Computed values

r2SCAN+SOC gives tetragonal IrCo3La2P4 [P-4m2] a MAE/V of 1.39 MJ/m³ and a magnetic anisotropy ΔE of 1.3 meV per magnetic atom. r2SCAN+U predicts that EuAl2Si2 [P-3m1] has a Weiss constant θ of 14 K. When it is measured, the Curie-Weiss temperature is 30 K. r²SCAN gives cubic InV4Nb [F-43m] an altermagnetic stabilisation energy, min E_other − min EAM of 0.1 meV per magnetic atom. r²SCAN gives amorphous Ti0.7Hf0.3O2 on InP (remark: a learned potential made the glass; this method failed its lab check) a dielectric film density of 4.977 g/cm3 and an optical permittivity of the dielectric of 4.516.